First-principles data

The (010) facet of AgInSe₂ (Pna2₁) (12.8 Å film) was studied in HSEsol, where its conduction band minimum below the vacuum level equals 4.54 eV.

Within r2SCAN meta-GGA, the (10-10) facet of Sc₂Ni₃Zn (P6₃/mmc) (4.3 Å film) is found to have an electronic density of states near the Fermi level (within about 0.2 eV) of 0.678 states/eV per atom.

Within DFT (PBEsol), GaGe₃C₃N (Pm) is found to have a K0 of 184 GPa.

The (101) facet of Ta₂Al (I4/mcm) (13.9 Å film) was studied in r2SCAN+SOC, where its electronic density of states near the Fermi level (within about 0.2 eV) equals 0.764 states/eV per atom.

Within HSE06 hybrid DFT, CaZnAs (C2/m) is found to have a calculated minimum direct energy gap of 1.220 eV and a hole conductivity effective mass (directional harmonic mean) of 0.585 m_0.

Within r2SCAN meta-GGA, a bismuth-for-selenium substitution in Cu₂HgSnSe₂Te₂ (C2) (1 in 8) is found to have a substitution energy of 1.38 eV.

The (001) surface of VCr2Pt8 (Immm) (5.8 Å film) was studied in HSE06 hybrid DFT (remark: doubtful: it includes the strain energy of another functional's geometry), where its surface energy γ equals 1.85 J m-2.

Within N12, the (001) surface of Y3Sc2 (C2/c) (4.1 Å film) is found to have a WF of 2.87 eV.